Calculated properties

We ran r²SCAN on GaBN2 (space group I-42d) and found that its volume is 8.3 Å^3/atom.
We ran r²SCAN on Cs2ZnMn2TeF6 (space group C222_1) and found that its volume is 18.4 Å^3/atom.
We ran r²SCAN on YNb3C3 (space group P4/mmm) and found that its volume is 13.8 Å^3/atom.
When TaSe2 (space group P-3m1) (NSP calculation) is calculated with r²SCAN+rVV10, the E_f is -0.92 eV per atom.